{"compound": "InGaZnO4 in a low-density amorphous state at 5.24 g/cm³", "system": "Zn atom (neighbours O at 1.85, 1.86 and 2.00 Å; nearest metal Ga at 2.72 Å; 4.1 Å from the defect) at an O vacancy (charge +1; the missing O was bonded to 1 In, 1 Ga and 1 Zn; nearest metals In at 1.8 Å, Zn at 2.1 Å, Ga at 2.8 Å, In at 3.0 Å and Ga at 3.3 Å)", "method": "LAK on r2SCAN geometries", "remark": "a learned potential made the glass; this form is never the stable one in HSE06", "s-projected atomic spin population (PAW sphere) [electrons]": 0.005, "p component of the local spin magnetization in the PAW sphere [electrons]": 0.003, "d component of the site-projected spin magnetisation (PAW sphere) [electrons]": 0.000}
{"compound": "gallium zinc oxide (amorphous, 1 Ga per 1 Zn)", "system": "O atom (neighbours Ga at 1.84 Å (which has 3 O), Zn at 1.92 Å (4 O), Zn at 1.95 Å (4 O); 3.33 Å from the defect) at an O vacancy holding one H (charge 0; as H on metal; the missing O was bonded to 2 Ga and 1 Zn; nearest metals Ga at 1.6 Å, Ga at 2.0 Å, Zn at 2.2 Å, Ga at 3.3 Å and Ga at 3.5 Å)", "method": "HSE06 on r2SCAN geometries", "remark": "a learned potential made the glass; it may ionize in a larger cell; this form is never the stable one in HSE06", "s-projected atomic spin population (PAW sphere) [electrons]": 0.008, "p component of the local spin magnetization in the PAW sphere [electrons]": 0.047}
{"compound": "indium gallium oxide (amorphous, 1 In per 1 Ga)", "system": "O atom (neighbours Ga at 1.84 Å (which has 4 O), Ga at 1.90 Å (5 O), In at 2.19 Å (4 O); 3.21 Å from the defect) at an O vacancy holding one H (charge 0; as H on metal; the missing O was bonded to 3 In; nearest metals In at 1.9 Å, In at 2.1 Å, Ga at 3.2 Å, In at 3.3 Å and In at 3.5 Å)", "method": "HSE06 on r2SCAN geometries", "remark": "a learned potential made the glass; it may ionize in a larger cell; this form is never the stable one in HSE06", "s-projected atomic spin population (PAW sphere) [electrons]": 0.013, "p component of the local spin magnetization in the PAW sphere [electrons]": 0.067}
{"compound": "gallium zinc oxide (amorphous, 1 Ga per 2 Zn)", "system": "Zn atom (neighbours O at 1.82, 1.93 and 2.05 Å; nearest metal Zn at 2.51 Å; 2.3 Å from the defect) at an O vacancy (charge +1; the missing O was bonded to 1 Ga and 3 Zn; nearest metals Zn at 2.0 Å, Zn at 2.1 Å, Zn at 2.3 Å, Zn at 3.0 Å and Ga at 3.0 Å)", "method": "LAK on r2SCAN geometries", "remark": "a learned potential made the glass; this form is never the stable one in HSE06", "s-projected atomic spin population (PAW sphere) [electrons]": 0.019, "p component of the local spin magnetization in the PAW sphere [electrons]": 0.039, "d component of the site-projected spin magnetisation (PAW sphere) [electrons]": 0.016}
{"compound": "gallium zinc oxide (amorphous, 5 Ga per 1 Zn)", "system": "Ga atom (neighbours O at 1.83, 1.87 and 1.89 Å; nearest metal Ga at 2.63 Å; 1.85 Å from the defect) with the most spin in its sphere at an O vacancy holding one H (charge 0; as H on metal; the missing O was bonded to 3 Ga; nearest metals Ga at 1.7 Å, Ga at 1.9 Å, Ga at 2.1 Å, Ga at 3.4 Å and Ga at 3.5 Å)", "method": "r²SCAN", "remark": "a learned potential made the glass; it may ionize in a larger cell; this form is never the stable one in HSE06", "s-projected atomic spin population (PAW sphere) [electrons]": 0.083, "p component of the local spin magnetization in the PAW sphere [electrons]": 0.067, "d component of the site-projected spin magnetisation (PAW sphere) [electrons]": 0.010}
{"compound": "amorphous Ga2O3 (a-Ga2O3)", "system": "O atom (neighbours Ga at 1.85 Å (which has 4 O), Ga at 1.86 Å (5 O), Ga at 2.11 Å (6 O); 2.23 Å from the defect) at an O vacancy (charge +1; the missing O was bonded to 4 Ga; nearest metals Ga at 1.7 Å, Ga at 2.1 Å, Ga at 2.2 Å, Ga at 2.3 Å and Ga at 3.3 Å)", "method": "HSE06 on r2SCAN geometries", "remark": "a learned potential made the glass; this form is never the stable one in HSE06", "s-projected atomic spin population (PAW sphere) [electrons]": 0.008, "p component of the local spin magnetization in the PAW sphere [electrons]": 0.052}
{"compound": "amorphous In-Ga-Zn oxide (In:Ga:Zn = 1:1:2)", "system": "In atom (neighbours O at 2.02, 2.03, 2.09 and 2.13 Å; nearest metal Zn at 3.19 Å; 5.48 Å from the defect) at an O vacancy holding one H (charge 0; as H on metal; the missing O was bonded to 1 Ga and 3 Zn; nearest metals Zn at 1.8 Å, Ga at 1.8 Å, Zn at 2.9 Å, Zn at 3.4 Å and Zn at 3.4 Å)", "method": "r²SCAN", "remark": "a learned potential made the glass; this form is never the stable one in HSE06", "s-projected atomic spin population (PAW sphere) [electrons]": 0.001, "p component of the local spin magnetization in the PAW sphere [electrons]": 0.001, "d component of the site-projected spin magnetisation (PAW sphere) [electrons]": 0.000}
{"compound": "In-Ga-Zn oxide (amorphous, 2:3:1 metal atomic ratio)", "system": "O atom (neighbours Ga at 1.92 Å (which has 5 O), In at 2.10 Å (3 O), In at 2.25 Å (5 O); 2.56 Å from the defect) at an O vacancy (charge +1; the missing O was bonded to 3 In; nearest metals In at 1.7 Å, In at 2.2 Å, In at 2.3 Å, Ga at 3.1 Å and Zn at 3.4 Å)", "method": "HSE06 on r2SCAN geometries", "remark": "a learned potential made the glass; this form is never the stable one in HSE06", "s-projected atomic spin population (PAW sphere) [electrons]": 0.009, "p component of the local spin magnetization in the PAW sphere [electrons]": 0.096}